| formula | space group | system | method | remark | result |
|---|---|---|---|---|---|
| Re in bcc Mo at the Σ = 3 symmetric tilt boundary, GB plane (111), rotation axis [1$\bar{1}$0] | - | ground-state solute position, one solute per 0.69 nm² of boundary | r²SCAN | - | d$_{min}$(Re-Mo) at the Re solute 2.45 Å; Re solute charge from Bader analysis -0.92 e; Voronoi atomic volume of segregated Re 15.2 Å³ |
| gas-phase reaction ReCp(CO)2(PMe3) → ReCp(CO)2 + PMe3 | - | - | a collision-limit estimate on PBE0-D3(BJ) | not checked against measurements | log10 of an upper bound on the high-pressure rate constant in s⁻¹ at 200 °C -14.1; log10 of an upper bound on the high-pressure rate constant in s⁻¹ at 300 °C -8.3; log10 of an upper bound on the high-pressure rate constant in s⁻¹ at 400 °C -4.2 |
| β-ZrF$_{4}$(100) slab with one ZrF$_{4}$ unit added | - | ligand transfer F* + SiHCl(CH3)2 → Cl* + SiHF(CH3)2, which hands Cl to the added Zr atom (originally bonded to 6 F), cell area 1.54 nm² | rev-vdW-DF2//r2SCAN+rVV10 | not checked against measurements | binding energy of the reactant on the surface before reaction (negative if bound) -0.56 eV; ΔE$_{rxn}$ (separated reactants → separated products) -0.06 eV; reaction energy before product desorption, relative to the separated reactants -0.74 eV; desorption energy of the volatile product 0.68 eV |
| initially bare amorphous Al2O3, after adsorbing 2.7 HCl per nm² | - | reaction HCl(g) → HCl(surface, split or whole), 1.11 nm² cell | rev-vdW-DF2//r2SCAN+rVV10 | not checked against measurements; a rebuilt layer, which a real surface needn't reach; one patch of a glass that a learned potential made | mean energy of reaction for building up this coverage from zero -1.87 eV; mean ΔE$_{rxn}$ from 0.9 nm⁻² up to this coverage -1.60 eV |
| AlF(ads) on CoAl(110) with Al/Co termination | - | - | detailed balance with unit sticking on optB88-vdW//rev-vdW-DF2 | the same calculation in rev-vdW-DF2 missed its lab check on binding energies | log10(k$_{des}$/s⁻¹) at 200 °C -12.7; log10(k$_{des}$/s⁻¹) at 300 °C -7.8; log10(k$_{des}$/s⁻¹) at 400 °C -4.4 |
| hexagonal GaN | - | complex formed by interstitial hydrogen and a missing nitrogen atom, charge +1, spin 1/2, about Cs symmetry, nucleus: Ga with 1 H at 1.79 Å and 3 N at 1.90 to 1.91 Å, 3.46 Å from the atom with the most spin | PBEsol on HSE06 geometries | this charge is never the stable one | e²qQ/h for ⁶⁹Ga 52.7 MHz; local spin population from Voronoi analysis 0.017 electrons |
| the gas-phase reaction Ga(tBu)Cl2 → GaCl2 + tBu | - | - | ωB97M(2)//PBE0-D3(BJ) | not checked against measurements | bond dissociation energy at 298 K (as an enthalpy) 281.4 kJ/mol |
| loss of one H atom from adsorbed CHCHC to the Rh(111) surface, leaving CCHC* and H*, at a nitrogen precoverage of 4.0 atoms per nm² | - | A = 1.01 nm² | harmonic transition-state theory on rev-vdW-DF2 | this method missed its lab check on clean surfaces' barriers; the layer rearranges into a higher form than its reference, and a lower one may exist | log₁₀ of the forward rate constant k$_{f}$ (s⁻¹) at 200 °C 4.7; log₁₀ of the forward rate constant k$_{f}$ (s⁻¹) at 300 °C 6.2; log₁₀ of the forward rate constant k$_{f}$ (s⁻¹) at 400 °C 7.3; log10(k$_{rev}$/s⁻¹) at 300 °C, per site at unit coverages 10.0 |
| In 2-atom cluster on dimerized Si(100)-(2×1) carrying a single H on every dimer atom | - | lowest-lying isomer found, unreacted with the support | r2SCAN+rVV10 | this method missed its lab check; rests on an intact structure that is metastable against reacting with the surface; the flat form isn't level | energy gain per atom on clustering of isolated adatoms (positive if clustering is favourable) 0.27 eV; detachment energy of one atom to an isolated adatom 0.55 eV; per-atom atomization energy of the supported cluster, to free atoms and the bare surface 1.37 eV |
| clean Ru(0001) | - | surface Ru atom (bonded to 9 Ru, and to 2 C of the adsorbate; level with the adsorbate-free surface's top heavy atom; one of 2 alike) beside the adsorbed product of the step Ru(EtCp)2 → C14H17Ru* + H* (Ru(EtCp)2 dissociates at a C-H bond of an ethyl's CH3), adsorption density 0.99 nm⁻² | r2SCAN ΔSCF on r2SCAN+rVV10 geometries | its lab check passed, but had no case like this; the product may have lower forms | E$_{B}$(Ru 3d5/2) (E$_{F}$ = 0, calibrated to one experimental line) 279.66 eV; Ru 3d5/2 core-level shift with respect to the substrate line -0.34 eV; Ru 3d5/2 CLS in the initial-state approximation, relative to the substrate peak -0.29 eV; final-state (screening) contribution to the Ru 3d5/2 binding energy shift from the substrate line -0.05 eV |
| single Mn atom on freestanding monolayer h-BN with a single B vacancy whose 3 rim atoms are exchanged for O | - | - | RPBE on r2SCAN+rVV10 geometries | the same calculation in r2SCAN+rVV10 missed its lab check | adsorption energy at the most stable site, relative to the isolated atom (positive = bound) -0.24 eV; E$_{TS}$ − E$_{free}$ atom for penetration through the sheet 2.46 eV; energy relative to an adatom on the pristine sheet at its deepest site 0.17 eV; transition-state energy of through-layer migration, adatom on the pristine layer as reference 2.39 eV |
| Mn substituting for Al at the Σ5 (310)[001] symmetric tilt grain boundary in L12 Al$_{3}$Sc | - | GB solute coverage = 0.95 atoms nm⁻² | GGA-PBEsol | - | moment on the Mn solute atom 2.18 μ_B |
| gaseous Mo(CO)6 | - | name: hexacarbonylmolybdenum | binary-encounter-Bethe (BEB) theory on Hartree-Fock orbitals with an ωB97M-V threshold | not checked against measurements; its ionization threshold is unsure; Hartree-Fock's electronic state may differ from DFT's | Maxwell-averaged electron ionisation rate coefficient ⟨σv⟩ at T$_{e}$ = 2 eV 8.8e-16 m³/s; Maxwell-averaged electron ionisation rate coefficient ⟨σv⟩ at T$_{e}$ = 3 eV 5e-15 m³/s; Maxwell-averaged electron ionisation rate coefficient ⟨σv⟩ at T$_{e}$ = 5 eV 2.5e-14 m³/s; Maxwell-averaged electron ionisation rate coefficient ⟨σv⟩ at T$_{e}$ = 10 eV 1.2e-13 m³/s |
| zinc-blende Ge$_{0.5}$Si$_{0.5}$ | - | erbium replacing germanium, μ$_{i}$ = μ$_{i}$(pure element) for every species | r2SCAN with HSE06 band edges | the guest's 4f shell is frozen; not checked against measurements | formation energy for E$_{F}$ in the middle of the band gap 2.20 eV; ground-state defect charge for E$_{F}$ − E$_{V}$ = E$_{g}$/2 -1 e |
| the reaction CH3OH* → CH3O* + H* on Co/Si-terminated CoSi2(110) | - | - | rev-vdW-DF2 | this method missed its lab check | activation energy from the adsorbed reactant 0.45 eV; transition-state energy referenced to the vapor-phase reactant -0.22 eV |
| pristine TiN (100) facet | - | O atom (in C5H9O2; bonded to C, and to Ti of the surface; one of 2 alike) of reacted tBuCOOH (split into C5H9O2 (on Ti) and H (on Ti)), adsorption density 0.86 nm⁻² | RPBE ΔSCF on r2SCAN+rVV10 geometries | not checked against measurements; other products may be lower | core-level O 1s binding-energy shift (relative to O bonded to C in gaseous tBuCOOH, after adding the adsorbate-free surface's work function) -3.25 eV |
| monoclinic Ga$_{2}$O$_{3}$ | - | complex formed by interstitial hydrogen and beryllium replacing gallium, charge +1, at a 4-fold site of Ga, C1 symmetry, local vibrational mode: the 3rd highest of 3, mainly a stretch of O-Be | r²SCAN | its lab check passed, but had no case like this; a nearby empty level may soften the modes too much; may lie within the host's longitudinal optical band | wave number within the harmonic approximation 825 cm^-1 |
| an adatom of S on free-standing monolayer 1T-PtS2 | - | - | rev-vdW-DF2 | depends on the cell's size; not checked against measurements | binding energy of the free neutral atom to the sheet (positive if bound) 2.59 eV |
| AlN(10$\bar{1}$0) with one NH$_{2}$ adsorbed at each top-layer Al site and one H at each top-layer N site | - | Al atom (in AlBr2; bonded to 2 Br, and to 3 N of the surface) of the adsorbed product of the step N-H* + AlBr3 → N-AlBr2* + HBr, adsorption density 1.08 nm⁻² | PBEsol ΔSCF on r2SCAN+rVV10 geometries | its lab check passed, but had no case like this; its calibration, in a metal, may not carry over; the product may have lower forms | Al 2p3/2 core-electron binding energy (CEBE) from the adsorbate-free substrate's vacuum level on a scale anchored to one measured line 78.38 eV |
| dissociative attachment process e + AsH(SiH$_{3}$) → H⁻ + As(SiH$_{3}$) in the gas phase | - | - | CCSD(T)//ωB97X-D3(BJ) | not checked against measurements | 0 K thermochemical threshold energy 2.17 eV |
| Heusler AlScPd$_{2}$ | Fm$\bar{3}$m, No. 225 | - | r2SCAN + spin-orbit coupling | not checked against measurements; the lattice has imaginary phonons at 295 K in one or more functionals | squared Drude plasma energy 34.6 eV² |
| a Si dangling bond (backed by two Ge and one O) near the interface of HfO2/SiO2 on Si0.75Ge0.25(001) strained to Si | - | 0.4 Å into the Si0.75Ge0.25 from interface 4, the lower (001) face of Si0.75Ge0.25 against SiO2 | TASK | one site in one model; the same calculation in HSE06 failed its lab check on Si and SiC | U_eff = E(q+1) + E(q−1) − 2E(q) at q = 0 0.90 eV |
| aqueous Ge-Si scission with OH⁻ as the etching species (GeF$_{3}$-SiH$_{3}$ cluster for SiGe) | - | 3 extra explicit H2O, [etchant] = 1 M, associative pathway | ωB97M-V/C-PCM//B3LYP-D4 | this method missed its lab check; no saddle was found, so a constrained structure stands in for it; in ωB97M-V/SMD it lies below a neighboring minimum, so is no barrier from that side | Gibbs energy of activation for TS1 measured from the separated reactants (Ge-O formation and H transfer, 25 °C) 32.4 kJ/mol |
| amorphous SiO$_{2}$ surface bearing 4.1 OH groups per nm² | - | reaction O-[C5H15N2Si]* + Ru(EtCp)2 → O-Ru(EtCp)* + [C5H15N2Si]EtCp (Ru(EtCp)2 = bis(ethylcyclopentadienyl)ruthenium) at a full inhibitor layer of tris(dimethylamino)(methyl)silane (bound by SiMe(NMe2)3 + H* → SiC5H15N2* + C2H7N; 1.4 per nm²), less one molecule per cell,, 10 Pa gas pressure, 1.45 nm² cell | transition-state theory on rev-vdW-DF2//r2SCAN+rVV10 | not checked against measurements; from a constrained structure, not a true saddle; one patch of a glass that a learned potential made; the slab has a lower form; with estimated vibrations | log10 of the rate constant from the adsorbed state in s⁻¹ at 250 °C -35.8 |
| gas-phase dissociation TeCl(OEt)⁺ → Te(OEt) + Cl⁺ | - | - | ωB97M-V//ωB97X-D3(BJ) | not checked against measurements | D(0 K) 7.49 eV |
| a-Si$_{3}$N$_{4}$ with an areal density of 4.3 per nm² for NH$_{2}$ and 4.3 per nm² for NH | - | reaction RuO4 → RuO4* (in which the surface's Si-N bond parts) at a full inhibitor layer of benzotriazole (bound by benzotriazole + NH2* → C6H4N3* + NH3; 3.4 per nm²), 10 Pa gas pressure, 1.16 nm² cell | transition-state theory on rev-vdW-DF2//r2SCAN+rVV10 | not checked against measurements; a structure isn't fully relaxed; from a constrained structure, not a true saddle; its edge-sharing tetrahedra may be unusually reactive; one patch of a glass that a learned potential made; the slab has a lower form; with estimated vibrations | log10 of the rate constant from the adsorbed state in s⁻¹ at 250 °C -21.2 |
| W(110) with 8.0×10¹⁴ F/cm² on its terrace | - | etch step *WF4 + *F → WF5(g) (the W is an adatom, and takes F from the terrace), cell area 1.13 nm² | transition-state theory on r2SCAN+rVV10 | not checked against measurements; a higher saddle may lie on the way; the products lie above the transition state | log10 k for crossing the barrier at 25 °C (k in s⁻¹) -2.7; log10 k for crossing the barrier at 250 °C (k in s⁻¹) 3.9; log10 k for crossing the barrier at 600 °C (k in s⁻¹) 7.3 |
| low-density a-InGaZnO$_{4}$ model with ρ = 5.24 g·cm⁻³ | - | O atom (neighbours Ga at 1.91 Å (which has 4 O), Zn at 1.95 Å (4 O), In at 2.17 Å (5 O)), quenched sample no. 1, free of defects | HSE06 ΔSCF on r2SCAN geometries | not checked against measurements; a learned potential made the glass | O 1s XPS binding energy shift vs. the mean over O atoms in the defect-free film 0.35 eV |
| isolated neutral Si–Pb atom pair | - | vs. E$_{cm}$, classical scattering on the repulsive part of V(r), lowest state found | scalar-relativistic PBE0 | not checked against measurements | cross section for momentum transfer at an energy of 100 eV 4.22 Å²; cross section for momentum transfer at an energy of 300 eV 2.61 Å²; cross section for momentum transfer at an energy of 1000 eV 1.39 Å²; cross section for momentum transfer at an energy of 3000 eV 0.697 Å² |
| clean Cu(111) | - | methoxo(methyl)bis(methylcyclopentadienyl)hafnium adsorbed on a full inhibitor layer of acetylacetone (enol) (bound by Hacac → C5H7O2* + ½ H2; 2.7 per nm²), 10 Pa gas pressure, 1.48 nm² cell | transition-state theory on rev-vdW-DF2//r2SCAN+rVV10 | not checked against measurements; the inhibitors move aside, over an unknown barrier; with estimated vibrations | log₁₀ of the equilibrium fractional surface coverage of the undissociated molecule at 250 °C, reactions excluded -10.6 |
| gas-phase dissociative ionization e⁻ + Ru(cod) → Ru + cod⁺ + 2 e⁻ | - | cod: 1,5-cyclooctadiene | r2SCAN-D4//ωB97X-D3(BJ) | not checked against measurements; an atom's spin-orbit lowering may be too small | 0 K thermochemical threshold energy 11.54 eV |
| reaction Ni(CH2CHCH2)(Cp)* → Ni(CH2CCH2)(Cp)* + H* on Ni-terminated δ-Ni2Si(100) (axes b < a < c) | - | - | harmonic transition-state theory on optB88-vdW//rev-vdW-DF2 | the same calculation in rev-vdW-DF2 missed its lab check on barriers; the barrier may be too low, as DFT didn't follow the whole path; DFT didn't follow the whole path | log₁₀ of the forward rate constant k$_{f}$ (s⁻¹) at 200 °C -2.6; log₁₀ of the forward rate constant k$_{f}$ (s⁻¹) at 300 °C 0.2; log₁₀ of the forward rate constant k$_{f}$ (s⁻¹) at 400 °C 2.2; log10(k$_{rev}$/s⁻¹) at 300 °C, per site at unit coverages 2.8; log10 of the reaction probability per incident gas molecule at 300 °C 0.0 |